DFT results

1. intermediate in the aqueous oxidation of the Si-Si bond of Si(SiH3)3-SiH3 (a cluster model of silicon) by H2O2 with F⁻, 3 further explicit waters, etchant at 1 mol/L, its parts already together, multistep oxidation; at this point: with the bond broken and nothing in its place: ωB97M-V/SMD//B3LYP-D4 WBI of the Si–Si bond to the leaving group 0.21, IAO charge on the central Si atom -0.50 e, leaving Si atom charge (IAO) 1.00 e